Calculated properties

| Formula | Case | Functional | Remark | net growth per cycle (GPC) of Cu at 400 °C [atoms/nm²] |
|---|---|---|---|---|
| thermal ALD of Cu on Cu(111) from Cu(hfac)2, then N2O | doses: 10 Pa for 2 s then 100 Pa for 10 s, with 5 s purges, hfac: hexafluoroacetylacetonate | a mean-field microkinetic model on r2SCAN+rVV10//rev-vdW-DF2 (worse than guessing on published processes) | this model missed its lab check; the precursor already loosens a ligand as it lands; the model has no sink for the precursor's carbon, so any that stays limits growth; saturation is unsure, as dense layers rebuild the surface; no growth of Cu, with solid CuO favoured; that may be false, as this functional puts deposition too far uphill | 0.00 |